Calculated properties

Sc_Al near the a-Al2O3/a-InGaZnO4 interface, a-Al2O3 side, 0.5 Å from interface 2, site with 4 O nearest neighbors by TASK (remark: one site in one model; shallow levels aren't counted) → stable charge across the gap of amorphous InGaZnO4 0.00 e
W_Ga with added F near the a-HfO2/a-InGaZnO4 interface, 6.1 Å into the a-InGaZnO4 from interface 1 by HSE06 (remark: one site in one model; shallow levels aren't counted; includes a wider rearrangement of the stack) → stable charge across the gap of amorphous InGaZnO4 2 e
Sn on Ga's site near the interface of amorphous SiO2 on amorphous InGaZnO4 (model 2), 6.3 Å into the amorphous InGaZnO4 from interface 1, at a site bonded to 4 O by TASK (remark: one site in one model; shallow levels aren't counted) → stable charge across the gap of amorphous InGaZnO4 1 e